Calculated properties

DFT-PBEsol run on RuTiSi (P-62m) finished: formation energy = -0.88 eV/atom
r2SCAN with independent particles and HSE06's gap, at 589 nm run on Si13F42 (Pm) finished: birefringence at 589 nm, if that lies below the direct gap = 0.212, refractive index at 589 nm, if that lies below the direct gap = 1.37
DFT (r2SCAN) run on Re6Cu3LiTe3Se6S2 (R-3c) finished: computed least direct gap = 1.34 eV
r2SCAN+rVV10 run on Cd5Se4S (P3m1) finished: lattice thermal conductivity along a at 300 K by the Boltzmann equation in r2SCAN = 4.78 W/(m K), lattice thermal conductivity along b at 300 K by the Boltzmann equation in r2SCAN = 4.78 W/(m K), lattice thermal conductivity along c at 300 K by the Boltzmann equation in r2SCAN = 3.84 W/(m K), free path beyond which half of the heat is carried at 300 K by the Boltzmann equation in r2SCAN = 94.0 nm, mean lattice thermal conductivity with one isotope of each element at 300 K by the Boltzmann equation in r2SCAN = 4.56 W/(m K), share of the heat-carrying phonons' scattering that is by four-phonon collisions at 300 K by the Boltzmann equation in r2SCAN = 40.7 %
hybrid DFT (HSE06) run on hexagonal NdO3H3 (remark: without spin-orbit coupling) finished: density-of-states mass of the electrons in HSE06 = 0.58 mₑ, complexity factor of the electrons in HSE06 = 1, electron mass in HSE06, in the lightest direction = 0.55 mₑ, electron mass in HSE06, in the heaviest direction = 0.61 mₑ, least vertical distance from the electrons' band to the next, near its edge, in HSE06 = 1.54 eV, assured complexity factor of the electrons in HSE06 = 1
DFT (r2SCAN) run on Pd3Si2 (Cmcm) finished: density = 8.51 g/cm³, cohesive energy = 4.88 eV/atom, states at Fermi level = 0.279 per eV per atom
DFT (r2SCAN) run on TaHoC2 (R-3m) finished: product of λ and the phonons' mean square energy in r2SCAN = 547 meV², logarithmic mean energy of the phonons that couple = 23.6 meV
Boltzmann equation in the hybrid HSE06, with S's mass set to 79 run on Be2CuBS4 (I-42m), temperature: 300, mass of: S, mass: 79.0 finished: share of the lattice thermal conductivity that is tunnelling between modes at 300 K by the Boltzmann equation in HSE06, with one element's mass changed = 0.50 %, share of the heat-carrying phonons' scattering that is by four-phonon collisions at 300 K by the Boltzmann equation in HSE06, with one element's mass changed = 7.8 %, free path beyond which half of the heat is carried at 300 K by the Boltzmann equation in HSE06, with one element's mass changed = 162.9 nm, lattice thermal conductivity along a at 300 K by the Boltzmann equation in HSE06, with one element's mass changed = 22.61 W/(m K), lattice thermal conductivity along b at 300 K by the Boltzmann equation in HSE06, with one element's mass changed = 22.61 W/(m K), lattice thermal conductivity along c at 300 K by the Boltzmann equation in HSE06, with one element's mass changed = 23.78 W/(m K)
DFT (r2SCAN) run on Rh2CaO4 (100) (Fd-3m) finished: ionization energy = 4.06 eV
DFT (r2SCAN) run on Al3ZnPd4 (I4/mmm) finished: net magnetic moment = 0.00 μB/atom
r2SCAN+rVV10 run on Co2NiCaO6 (Cmcm) finished: net magnetic moment = 0.00 μB/atom
DFT (r2SCAN) run on Sr4V2O21Se6 (Fdd2) finished: electronic permittivity by r2SCAN = 3.38
DFT (r2SCAN) run on ScNdTe2 (R-3m) finished: volume = 28.7 Å³/atom
r2SCAN+rVV10 run on DyCsS2 (R-3m) (remark: 4f moments left out) finished: net magnetic moment = 0.00 μB/atom
Boltzmann equation in PET-MAD, on a structure that the potential relaxed and DFT didn't run on Zn4PTe2I (I-42m), temperature: 300 finished: mean lattice thermal conductivity at 300 K by the Boltzmann equation in a learned potential = 2.97 W/(m K), lattice thermal conductivity in its best direction at 300 K by the Boltzmann equation in a learned potential = 3.22 W/(m K), lattice thermal conductivity in its worst direction at 300 K by the Boltzmann equation in a learned potential = 2.84 W/(m K), ratio of the best direction's lattice thermal conductivity to the worst's at 300 K by the Boltzmann equation in a learned potential = 1.13, mean lattice thermal conductivity with one isotope of each element at 300 K by the Boltzmann equation in a learned potential = 3.01 W/(m K), mean width of the phonons, as a share of their frequency, at 300 K by the Boltzmann equation in a learned potential = 2.27 %
a photodiode's simulation (drift-diffusion, with HSE06's gap and AMSET on r2SCAN's bands) run on ZnGeSe3 (C2221), wavelength: 470, thickness: 500, diameter: 20, bias: 1.2, gap: HSE06, bands: semilocal finished: photodiode bandwidth = 22.17 GHz, quantum efficiency at 470 nm = 89 %, bandwidth-efficiency product = 19.77 GHz, saturation current density = 4648.7 A/cm²
r2SCAN+rVV10 run on SnZn2P2Te (114) (I-4m2) finished: surface energy = 0.80 J/m2
Meep, on r2SCAN run on Sc3Os3Ge2B (Pnma) finished: wire-grid extinction ratio at 365 nm = 30.6 dB, wire-grid transmittance at 365 nm = 65 %
DFT-PBEsol run on Sn5AlNa (P1), temperature: 300 finished: lattice thermal conductivity along c at 300 K by the Boltzmann equation in PBEsol = 0.90 W/(m K)
r2SCAN, harmonic run on V2CO (R-3m) finished: lowest optical phonon at Γ (negative if imaginary) by r2SCAN = 237 cm⁻¹, highest phonon at Γ without the LO shift by r2SCAN = 753 cm⁻¹, lowest phonon among the waves that double the cell (negative if imaginary) by r2SCAN = 105 cm⁻¹, most imaginary phonon (negative, or 0 if there is none) by r2SCAN = -109 cm⁻¹, top of the phonon spectrum by r2SCAN = 760 cm⁻¹
hybrid DFT (HSE06) run on ZnTlKSiTe4 (I222) finished: computed band gap = 2.10 eV
DFT (r2SCAN) run on Cr2LiTe4 (Fd-3m) finished: formation energy = -0.57 eV/atom
DFT (r2SCAN) run on Mg2YSi2 (001) (P4/mmm) finished: surface energy = 1.11 J/m2
DFT (r2SCAN) run on Sn2GeTe3 (P31) finished: formation energy = -0.18 eV/atom
DFT (r2SCAN) run on B6C (R-3m) finished: shear modulus = 170 GPa, Young's modulus = 406 GPa
a fit to the RPA's screening (on r2SCAN's bands) run on CsKAs (R-3m) finished: inverse range of the screening = 1.08 Å⁻¹
r2SCANh run on TiZnO3 (P1) finished: volume = 10.2 Å³/atom
r2SCAN+rVV10 run on CaGeSe2 (Pm) finished: shear modulus = 23 GPa, Young's modulus = 59 GPa
r2SCAN+U run on Pt2NiZnO6 (Cmmm) finished: shear modulus = 73 GPa, Young's modulus = 197 GPa
DFT (r2SCAN) run on SnMg6Ca2N6 (R-3) finished: density = 3.53 g/cm³, cohesive energy = 3.80 eV/atom
r2SCAN with the gap of HSE06, with independent particles run on CaSiN2 (Pbca) finished: highest principal long-wave refractive index = 2.10, energy of the single oscillator that stands for its dispersion = 8.7 eV
r2SCAN+rVV10 run on Sn2SbAs3 (P-3m1) finished: plasma frequency along a = 8.29 eV, plasma frequency along b = 8.29 eV, plasma frequency along c = 8.32 eV, highest plasma frequency of any direction = 8.32 eV